Computed values

At the r2SCAN+rVV10 with HSE06 band edges level, SrTiO₃(100) covered by Cu₂ZnGeS₄(001) shows a ΔE_v (film relative to the substrate) of 1.43 eV and a ΔE_c (film relative to the substrate) of -0.248 eV.
According to r2SCAN+rVV10 with HSE06 band edges, SrWO₄(112) covered by KNdTe₂(0001) (remark: 4f levels left out) has a ΔE_v (film relative to the substrate) of 5.60 eV and a ΔE_c (film relative to the substrate) of 1.24 eV.
At the r2SCAN+rVV10 with HSE06 band edges level, Y₂SiO₅(101̄) covered by AgScO₂(011̄2) shows a ΔE_v (film relative to the substrate) of 1.51 eV and a ΔE_c (film relative to the substrate) of -1.53 eV.
At the r2SCAN+rVV10 with HSE06 band edges level, Fm-3m PbS(100) on Fm-3m BaO(100) shows a ΔE_v (film relative to the substrate) of 1.43 eV and a ΔE_c (film relative to the substrate) of -1.35 eV.
According to r2SCAN+rVV10 with HSE06 band edges, Fm-3m CaF2(111) on F-43m GaAs(111)B, fit 2 has a ΔE_v (film relative to the substrate) of -5.11 eV and a ΔE_c (film relative to the substrate) of 3.07 eV.
At the r2SCAN+rVV10 with HSE06 band edges level, tetragonal BaTiO₃(100) covered by SrHCl(001) shows a ΔE_v (film relative to the substrate) of -0.0901 eV and a ΔE_c (film relative to the substrate) of 1.67 eV.
According to r2SCAN+rVV10 with HSE06 band edges, Pa-3 PtAs2(110) on I4/mmm Bi2O2Se(103) has a ΔE_v (film relative to the substrate) of 0.499 eV and a ΔE_c (film relative to the substrate) of 0.266 eV.
At the r2SCAN+rVV10 with HSE06 band edges level, hexagonal BN(0001) covered by WS₂(0001) shows a ΔE_v (film relative to the substrate) of 1.10 eV and a ΔE_c (film relative to the substrate) of -2.92 eV.
According to r2SCAN+rVV10 with HSE06 band edges, NaHF₂(011̄2) covered by PbTe(100) has a ΔE_v (film relative to the substrate) of 5.13 eV and a ΔE_c (film relative to the substrate) of -3.89 eV.
At the r2SCAN+rVV10 with HSE06 band edges level, InP(100) covered by BaF₂(110), lattice match 4 shows a ΔE_v (film relative to the substrate) of -4.98 eV and a ΔE_c (film relative to the substrate) of 2.47 eV.
At the r2SCAN+rVV10 with HSE06 band edges level, tetragonal ZrO₂(100) covered by BaZrO₃(110), lattice match 2 shows a ΔE_v (film relative to the substrate) of 0.0376 eV and a ΔE_c (film relative to the substrate) of -0.976 eV.
At the r2SCAN+rVV10 with HSE06 band edges level, TiO₂(101) (P4₂/mnm) covered by La₂Pd₂O₅(110) shows a ΔE_v (film relative to the substrate) of 1.03 eV and a ΔE_c (film relative to the substrate) of 0.518 eV.
According to r2SCAN+rVV10 with HSE06 band edges, Sr₃GaN₃(101̄1) covered by tetragonal PbTiO₃(100) has a ΔE_v (film relative to the substrate) of -0.825 eV and a ΔE_c (film relative to the substrate) of 0.612 eV.
According to r2SCAN+rVV10 with HSE06 band edges, Gd₂Sn₂O₇(110) covered by cubic HfO₂(110) (remark: 4f levels left out) has a ΔE_v (film relative to the substrate) of 0.664 eV and a ΔE_c (film relative to the substrate) of 1.54 eV.
At the r2SCAN+rVV10 with HSE06 band edges level, rhombohedral Al₂O₃(011̄2) covered by CsH(100) shows a ΔE_v (film relative to the substrate) of 2.78 eV and a ΔE_c (film relative to the substrate) of -2.20 eV.
According to r2SCAN+rVV10 with HSE06 band edges, Imma SiB3(110) on P-4m2 Ga2AsP(001) [zincblende (100)] has a ΔE_v (film relative to the substrate) of -0.396 eV and a ΔE_c (film relative to the substrate) of 0.0335 eV.
According to r2SCAN+rVV10 with HSE06 band edges, BaTe(100) covered by NdSF(001) (remark: 4f levels left out) has a ΔE_v (film relative to the substrate) of -1.91 eV and a ΔE_c (film relative to the substrate) of -1.90 eV.
According to r2SCAN+rVV10 with HSE06 band edges, Ge(100) covered by LaOCl(001) has a ΔE_v (film relative to the substrate) of -2.46 eV and a ΔE_c (film relative to the substrate) of 2.47 eV.
According to r2SCAN+rVV10 with HSE06 band edges, F-43m BN(100) on P42/nmc HfO2(001), fit 2 has a ΔE_v (film relative to the substrate) of 2.17 eV and a ΔE_c (film relative to the substrate) of 1.66 eV.
According to r2SCAN+rVV10 with HSE06 band edges, Imma SiB3(100) on Fm-3m PbSe(100) has a ΔE_v (film relative to the substrate) of -0.682 eV and a ΔE_c (film relative to the substrate) of 1.20 eV.
At the r2SCAN+rVV10 with HSE06 band edges level, InP(111)A covered by LaSeF(0001), lattice match 3 shows a ΔE_v (film relative to the substrate) of -0.219 eV and a ΔE_c (film relative to the substrate) of 0.847 eV.
At the r2SCAN+rVV10 with HSE06 band edges level, F-43m InP(110) on C2/m HgCdO2(11-1) shows a ΔE_v (film relative to the substrate) of 1.35 eV and a ΔE_c (film relative to the substrate) of 0.879 eV.
At the r2SCAN+rVV10 with HSE06 band edges level, CuInSe₂(110) covered by NaBr(100), lattice match 3 shows a ΔE_v (film relative to the substrate) of -2.10 eV and a ΔE_c (film relative to the substrate) of 2.49 eV.
At the r2SCAN+rVV10 with HSE06 band edges level, InGaO₃(0001) covered by CdCl₂(0001) shows a ΔE_v (film relative to the substrate) of -0.916 eV and a ΔE_c (film relative to the substrate) of 0.649 eV.
At the r2SCAN+rVV10 with HSE06 band edges level, LaCuOSe(102) covered by cubic CdS(110) shows a ΔE_v (film relative to the substrate) of -1.25 eV and a ΔE_c (film relative to the substrate) of -1.76 eV.
At the r2SCAN+rVV10 with HSE06 band edges level, CaSe(100) covered by Xe(100) shows a ΔE_v (film relative to the substrate) of -3.46 eV and a ΔE_c (film relative to the substrate) of 0.662 eV.
At the r2SCAN+rVV10 with HSE06 band edges level, P-3m1 CaMg2Sb2(10-11) on P42/mnm TiO2(101), fit 4 shows a ΔE_v (film relative to the substrate) of 3.05 eV and a ΔE_c (film relative to the substrate) of 0.848 eV.
According to r2SCAN+rVV10 with HSE06 band edges, LaN(100) covered by CaTiO₃(010) has a ΔE_v (film relative to the substrate) of -1.84 eV and a ΔE_c (film relative to the substrate) of 1.45 eV.
At the r2SCAN+rVV10 with HSE06 band edges level, TlBiS₂(101̄4) covered by cubic PbTiO₃(110), lattice match 2 shows a ΔE_v (film relative to the substrate) of -2.00 eV and a ΔE_c (film relative to the substrate) of 0.309 eV.
At the r2SCAN+rVV10 with HSE06 band edges level, P-3m1 AgScSe2(0001) on F-43m GaAs(111)B shows a ΔE_v (film relative to the substrate) of -1.36 eV and a ΔE_c (film relative to the substrate) of -1.31 eV.
At the r2SCAN+rVV10 with HSE06 band edges level, SrTa₂O₆(001) covered by Sb₂S₃(100) shows a ΔE_v (film relative to the substrate) of 2.00 eV and a ΔE_c (film relative to the substrate) of -1.02 eV.
According to r2SCAN+rVV10 with HSE06 band edges, Si(100) covered by NdPdBi(110), lattice match 3 (remark: 4f levels left out) has a ΔE_v (film relative to the substrate) of 0.612 eV and a ΔE_c (film relative to the substrate) of -0.290 eV.